DFT results

According to r2SCAN+rVV10, orthorhombic Ba-Ca-Hg-Bi compound BaCaHgBi2 (Cmc21, orthorhombic) has an average Bader volume of Ba of 31.0 Å^3, an average Bader volume of Ca of 15.5 Å^3, an average Bader volume of Hg of 31.1 Å^3 and an average Bader volume of Bi of 46.6 Å^3.

At the r2SCAN+rVV10 level, C5H11N3S (P21/c) shows an average Bader volume of C of 7.7 Å^3, an average Bader volume of H of 5.6 Å^3, an average Bader volume of N of 12.7 Å^3 and an average Bader volume of S of 33.4 Å^3.

At the r2SCAN meta-GGA level, rhombohedral CaTi4(AsO4)6 (R-3, rhombohedral) shows an average Bader volume of Ca of 13.3 Å^3, an average Bader volume of Ti of 6.8 Å^3, an average Bader volume of As of 7.6 Å^3 and an average Bader volume of O of 16.0 Å^3.

At the r2SCAN meta-GGA level, orthorhombic W-Ni-Pt compound WNi6Pt5 (Immm, orthorhombic) shows an average Bader volume of W of 13.0 Å^3, an average Bader volume of Ni of 10.1 Å^3 and an average Bader volume of Pt of 16.4 Å^3.